Calculations on Bi1 La1 O1 Se2 [P4/nmm] with vdW-DF3-opt2 yield a theoretical density of 6.94 g cm⁻³.
With r²SCAN, we obtain for SrZrP2 [R-3m] a theoretical density of 4.32 g cm⁻³, a ΔE vs. competing phases of -28 meV per atom, a cohesive energy of 5.00 eV/atom and a density of states at the Fermi level of 0.10 per eV per atom.
With r2SCAN+rVV10, we obtain for Zn3Te2S [P3m1] a theoretical density of 5.32 g cm⁻³, a ΔE vs. competing phases of 70 meV per atom and a cohesive energy of 2.78 eV/atom.
Calculations on Cu1 Sn1 Y1 [P6₃mc] with r²SCAN yield a theoretical density of 6.98 g cm⁻³, a cohesive energy of 4.43 eV/atom and a density of states at the Fermi level of 0.12 per eV per atom.
Calculations on Cd1 Cu2 S4 Si1 [Pmn2₁] with r2SCAN+rVV10 yield a theoretical density of 4.35 g cm⁻³, a ΔE vs. competing phases of -16 meV per atom and a cohesive energy of 3.98 eV/atom. Measurements on Cd1 Cu2 S4 Si1 (Pmn21) find a density of 4.258 g/cm³ (wurtz-stannite, 300 K, X-ray).
Calculations on Ga2 Si1 Te1 [I4̄2d] with r²SCAN yield a theoretical density of 4.75 g cm⁻³, a ΔE vs. competing phases of 25 meV per atom and a cohesive energy of 3.35 eV/atom.
With r²SCAN, we obtain for Ag2 Mg1 S4 Sn1 [P4̄2m] a theoretical density of 4.24 g cm⁻³, a ΔE vs. competing phases of 22 meV per atom and a cohesive energy of 3.47 eV/atom.
With r²SCAN, we obtain for F6 Na1 Sc1 Tl2 [Fm3̄m] a theoretical density of 6.22 g cm⁻³, a ΔE vs. competing phases of -32 meV per atom and a cohesive energy of 4.57 eV/atom.